DFT-r2SCAN gives a Ga atom (bonded to 4 O; 3.57 Å from the defect) at interstitial H (charge -1; as H on metal; nearest metals Zn at 1.6 Å, Ga at 2.2 Å, Ga at 2.4 Å, Ga at 2.9 Å and Ga at 3.0 Å) in amorphous gallium zinc oxide with an atomic Ga:Zn ratio of 1:1 (remark: such values missed their lab check; a learned potential made the glass; usually not the lowest form at this charge; the sign means little, as η is near 1) a ⁷¹Ga quadrupolar coupling constant C_Q of 13.6 MHz and a quadrupolar asymmetry of 0.92.

ωB97M-V//r²SCAN+rVV10 predicts that tBuCOOH adsorbed on amorphous Si2N2O with 1.7 NH2, 3.4 OH and 3.4 NH per nm² (coverage 0.85 per nm², intact) (remark: not checked against measurements; one small patch, and a learned potential made the glass; the surface is metastable, as it has a lower form) has an energy of adsorption, negative when adsorption is favorable of -1.10 eV.

transition-state theory on optB88-vdW//r²SCAN+rVV10 gives the reaction O-H* + Hf(NMe2)4 → O-Hf(NMe2)3* + HNMe2 (Hf(NMe2)4 = tetrakis(dimethylamido)hafnium) at a full inhibitor layer of trichloro(propyl)silane (bound by Si(nPr)Cl3 + H* → SiC3H7Cl2* + HCl; 2.5 per nm²), less one molecule per cell, on amorphous HfO2 with 6.7 OH per nm² (1.19 nm² cell, gas at 10 Pa) (remark: not checked against measurements; a surface atom is drawn up, over an unknown barrier; one patch of a glass that a learned potential made; with estimated vibrations) a log10 k_des (k_des in s⁻¹) for the gaseous product at 250 °C of 12.8.

PBE0-D3(BJ)//ωB97X-D3(BJ) gives gaseous C2HF3 (name: trifluoroethylene) (remark: not checked against measurements; the ion is at best metastable) a negative-ion vertical detachment energy of 1.22 eV.

r²SCAN+rVV10 gives one Re atom on free-standing graphene with a 21.8° tilt boundary of pentagons and heptagons (where it lands) a Q_B(Re) of 0.55 e, a Hirshfeld-partitioned spin magnetization on Re of 5.12 Bohr magnetons, a total magnetization of 5 Bohr magnetons and a shortest Re-C distance of 2.37 Å.

transition-state theory on r²SCAN+rVV10 gives the reaction HfCp(NMe2)3 → Hf(C5H5)(NMe2)2* + NMe2* (HfCp(NMe2)3 = (cyclopentadienyl)tris(dimethylamido)hafnium) at a full inhibitor layer of butyl(dimethylamino)dimethylsilane (bound by SiMe2(nBu)(NMe2) → SiC8H20N* + ½ H2; 1.3 per nm²), less one molecule per cell, on bare Cu(111) (1.48 nm² cell, gas at 10 Pa) (remark: not checked against measurements; the inhibitors move aside, over an unknown barrier; the product can fall back, so it assumes a further step that takes 1 s; with estimated vibrations) a log10 of the net rate per site in s⁻¹ at 150 °C, ignoring competing reactions of -2.1, a log10 of the net rate per site in s⁻¹ at 250 °C, ignoring competing reactions of -4.8 and a log10 of the net rate per site in s⁻¹ at 350 °C, ignoring competing reactions of -6.8.

DFT-HSE06 predicts that a substitutional P impurity at the O site (PO) in β-gallium oxide [C2/m] (charge +2, spin 1/2, on the O site with 3 Ga at a mean 1.91 Å, about C1 symmetry, nucleus: O with 1 P at 1.64 Å and 2 Ga at 1.95 to 2.23 Å, 1.64 Å from the atom with the most spin) (remark: this charge is never the stable one) has a l = 1 component of the spin population in the atom's PAW sphere of 0.073 electrons.

DFT-r2SCAN predicts that the (110) antiphase boundary in gallium antimonide [F-43m] (under 3% tensile strain along the plane's normal, counting the work against that constant stress) has a dilatation normal to the fault plane of 0.015 Å.

a collision-limit estimate on ωB97M-V//PBE0-D3(BJ) gives the gas-phase reaction GeCl3(NC4H8) → GeCl3 + NC4H8 (NC4H8: pyrrolidino) (remark: not checked against measurements) a common logarithm of an upper bound on the high-pressure-limit rate constant in s⁻¹ at 200 °C of -12.5, a common logarithm of an upper bound on the high-pressure-limit rate constant in s⁻¹ at 300 °C of -6.8 and a common logarithm of an upper bound on the high-pressure-limit rate constant in s⁻¹ at 400 °C of -2.8.

ωB97M-V//ωB97X-D3(BJ) predicts that gaseous RhHCl (name: chlorohydridorhodium) has a GS spin multiplicity of 2.

HSE06 at r²SCAN's lattice gives Be on Ga's site in zinc-blende GaAs [F-43m] (charge -1, Td symmetry) an average distance between the defect Be and its 4 neighbouring As atoms in a supercell of 64 lattice sites sampled at a single k-point of 2.289 Å.

DFT-HSE06 predicts that interstitial Os in diamond cubic Si [Fd-3m] (in its lowest form at each charge) (remark: a charge isn't stable at this strain) has a ΔE_f at -2% biaxial strain in the (001) plane, lowest-energy defect orientation, q = +2, E_F = E_VBM of 229 meV, a ΔE_f at +2% biaxial strain in the (001) plane, lowest-energy defect orientation, q = +2, E_F = E_VBM of 302 meV, a change in defect formation energy at -1% strain under uniaxial stress along [110] for charge state +2, most favorable orientation, Fermi level at the VBM of 154 meV and a change in defect formation energy at +1% strain under uniaxial stress along [110] for charge state +2, most favorable orientation, Fermi level at the VBM of 69 meV.

DFT-r2SCAN gives the (111) coherent twin boundary in silicon carbide [F-43m] (a rotation twin, with 10×10²⁰ free holes per cm³) (remark: not checked against measurements) a planar fault energy of -4.8 mJ/m².

LAK on r²SCAN geometries gives an O atom (bonded to 3 Ga at 1.85 to 1.90 Å) (the higher in coupling of 2 such) in amorphous 1:2:1 indium-gallium-zinc oxide (defect-free, quenched sample 4) (remark: such values missed their lab check; a learned potential made the glass) a ¹⁷O quadrupolar coupling constant C_Q of 5.79 MHz.

r²SCAN+rVV10 predicts that one CO molecule on free-standing monolayer h-BN with a four-atom hole (one N and its three neighbours) whose 6 rim atoms are replaced by O (at the transition state for passing through) has a wavenumber of the guest's highest vibration in the harmonic approximation (sheet immobilised) of 2211 cm⁻¹, a harmonic vib. freq. of the guest (2nd highest, frozen host) of 262 cm⁻¹, a 3rd highest harmonic wavenumber of the guest with the sheet frozen of 258 cm⁻¹, a 4th highest normal-mode frequency of the guest in the harmonic, frozen-sheet approximation of 218 cm⁻¹, a 5th highest normal-mode frequency of the guest in the harmonic, frozen-sheet approximation of 199 cm⁻¹ and a magnitude of the imaginary frequency along the path for a fixed sheet of 102 cm⁻¹.

ωB97M-V/C-PCM//B3LYP-D4 gives the breaking of the silicon-silicon bond in SiF3-Si(SiH3)3 (a molecular model of silicon) by the OH⁻ ion in water (3 further explicit waters, etchant at 1 mol/L, associative path) (remark: this method missed its lab check; in ωB97M-V/SMD it lies below a neighboring minimum, so is no barrier from that side) a relative Gibbs energy of the third transition state (hydrogen transfer, 25 °C, separated reactants = 0) of -51.8 kJ/mol.

HSE06 on r²SCAN geometries predicts that an O atom (bonded to 2 In and 2 Zn; 2.76 Å from the defect) at an O vacancy holding two H (charge +2; as one H on metal and a hydroxyl; the missing O was bonded to 3 In and 1 Ga; nearest metals In at 2.1 Å, In at 2.2 Å, Ga at 2.3 Å, In at 2.4 Å and Ga at 3.4 Å) in amorphous InGaZnO4 (remark: such values missed their lab check; a learned potential made the glass) has a ¹⁷O quadrupolar coupling constant C_Q of 1.98 MHz.

ωB97M(2)//PBE0-D3(BJ) predicts that the gas-phase reaction MnCp(C2Me2)(CO)2 → MnCp(C2Me2)(CO) + CO (C2Me2: 2-butyne) (remark: this method missed its lab check; far from the other functionals; a ground state's spin is unsure) has a bond-breaking enthalpy at 298 K of 237.4 kJ/mol.

PBEsol on HSE06 geometries predicts that a substitutional Y impurity at the Si site (YSi) in β-silicon nitride (charge +1, spin 1, about Cs symmetry) (remark: such values missed their lab check; not corrected for spin contamination) has a spin-spin dipolar zero-field splitting parameter D of 25023 MHz and a magnitude of the zero-field splitting parameter E (spin-spin contribution only) of 158 MHz.

rev-vdW-DF2 gives the decomposition of surface-bound CH2CHC(O)CHCHCHC to surface-bound CH2CHC(O)CHCCHC and hydrogen adatom on Rh(111) (remark: this method missed its lab check) an E_TS − E_IS, with the adsorbed reactant as initial state of 0.61 eV.

ωB97M-V//ωB97X-D3(BJ) gives the gas-phase dissociation SiF2(NMe2) → SiF2 + NMe2 (remark: not checked against measurements) a BDE(0 K) of 1.86 eV.

DFT-PBEsol gives the band of the Si-O stretch of OH bonded to Si (mixed with the motion of the slab's own bonds; 2 modes per cell) at the reacting site after the step O-H* + HfBr4 → O-HfBr3* + HBr on low-cristobalite SiO2(101) (single-silanol coverage: 4.9 nm⁻²) (1.6 nm² cell) (remark: the product may have lower forms) a mean bond distance of the stretching bonds of 1.636 Å.

transition-state theory on optB88-vdW//r²SCAN+rVV10 gives the reaction O-H* + Hf(NMe2)4 → O-Hf(NMe2)3* + HNMe2 (Hf(NMe2)4 = tetrakis(dimethylamido)hafnium) at a full inhibitor layer of acetylacetone (enol) (bound by Hacac + OH* → C5H7O2* + H2O; 2.0 per nm²), less one molecule per cell, on amorphous TiO2 with 4.1 OH per nm² (1.46 nm² cell, gas at 10 Pa) (remark: not checked against measurements; one patch of a glass that a learned potential made; with estimated vibrations) a log10 of the net rate per site in s⁻¹ at 150 °C, ignoring competing reactions of 4.1, a log10 of the net rate per site in s⁻¹ at 250 °C, ignoring competing reactions of 4.1 and a log10 of the net rate per site in s⁻¹ at 350 °C, ignoring competing reactions of 3.5.

LAK on r²SCAN geometries predicts that SiGe:Sb (F-43m, N_Sb = 2.2×10²⁰ cm⁻³, 0.926% of Si sites) (ordered alloy, periodic array of neutral dopants, at the undoped r2SCAN lattice, no spin-orbit coupling) (remark: not checked against measurements) has a dopant-induced VB edge shift (host-core reference) of -0.012 eV, a band-unfolding weight of the VBM state of 100 %, a Sb character of the VBM of 0.7 %, a ΔE_C on doping (host-core aligned) of -0.023 eV, a spectral weight retained by the conduction band edge of 99 % and a Sb contribution to the conduction band minimum of 1.9 %.

scalar-relativistic PBE0 predicts that the isolated neutral Mn–Sr diatomic system (lowest electronic state found, head-on collision, by centre-of-mass energy) (remark: not checked against measurements) has a minimum interatomic separation R_min in a collision at 1000 eV of 0.578 Å and a minimum interatomic separation R_min in a collision at 3000 eV of 0.3993 Å.

HSE06 on r²SCAN geometries gives an O atom (bonded to 3 In; 3.09 Å from the defect) at an O vacancy holding two H (charge 0; as two H on metals; the missing O was bonded to 4 In; nearest metals In at 2.0 Å, In at 2.1 Å, In at 2.9 Å, In at 3.2 Å and In at 3.6 Å) in amorphous In2O3 (remark: such values missed their lab check; a learned potential made the glass; the structure isn't a minimum in HSE06) a ¹⁷O quadrupolar coupling constant C_Q of 5.47 MHz.

RPBE//rev-vdW-DF2 gives AlF3 adsorbed on Al-terminated RuAl(100) (remark: the same calculation in rev-vdW-DF2 missed its lab check) an E_ad (negative = bound) of -2.13 eV and a formation energy relative to Al(s), HF(g) and H2(g) of -5.65 eV.

ωB97M-V//ωB97X-D3(BJ) predicts that the initial complex of SiF4 with AlCl3 on the gas-phase ligand-exchange pathway to SiClF3 + AlCl2F (singlet) (remark: not checked against measurements) has an enthalpy at 298 K with respect to the infinitely separated reactants of -30.4 kJ/mol.

r²SCAN+rVV10 gives Ba-site-substituted BaZrO3 in the perovskite structure (4 Ca per 8 f.u.) (one quasi-random cell, stress-free, space group Pm) (remark: not checked against measurements) a mean barium–ligand distance of 2.822 Å, a length of the shortest bond to any barium atom of 2.603 Å, an ECoN(Ba) of 9.6, a maximum displacement of barium atoms from their ideal sites of 0.12 Å, a mean calcium–ligand distance of 2.495 Å and a length of the shortest bond to any calcium atom of 2.392 Å.

rev-vdW-DF2 predicts that Co(acac) adsorbed on Si-terminated CoSi2(111) (acac: acetylacetonate) has a minimum adsorbate–surface Co–Si distance of 2.35 Å, a minimum Co-Co bond length between adsorbate and surface of 2.64 Å, a minimum adsorbate–surface C–Si distance of 2.42 Å, a minimum adsorbate–surface O–Si distance of 1.71 Å, a longest Co-C bond length in the adsorbate of 2.12 Å and a max. C-C bond length (adsorbate) of 1.50 Å.

r²SCAN+rVV10 gives a short-circuited thin-film capacitor of (001)-oriented P4mm BaTiO3 contacted by the SrO planes of two SrRuO3(001) electrodes (17 cation planes thick, ending in TiO2, cubic perovskite SrRuO3 strained to fit the film, abrupt single-domain model, with Al in place of all the outermost cations at its top interface, polarized toward the top interface, at the interface that the polarization points away from) (remark: not checked against measurements) an interface distance d from the film's terminal cations to the electrode's first atomic layer of 1.98 Å, a rumpling of the electrode's first atomic plane of 0.11 Å, a Bader charge per unit area of the electrode half nearer the interface of 2.15 e/nm², a Bader atomic charge averaged over the film's outermost O atoms of -1.31 e and a maximum O–cation rumpling at the film's termination (positive for O outward) of 0.14 Å.

harmonic transition-state theory on r²SCAN+rVV10//rev-vdW-DF2 gives the reaction AlCpCl2* → AlCl2* + (Cp)* on Al/Rh-terminated RhAl(110) (remark: the same calculation in rev-vdW-DF2 missed its lab check on barriers) a log₁₀ of the forward rate constant k_f (s⁻¹) at 200 °C of 8.9, a log₁₀ of the forward rate constant k_f (s⁻¹) at 300 °C of 9.7, a log₁₀ of the forward rate constant k_f (s⁻¹) at 400 °C of 10.2, a 300 °C reverse rate constant per site at unit coverages, log10(k/s⁻¹) of 10.2 and a log10 of the reactive sticking coefficient at 300 °C of 0.0.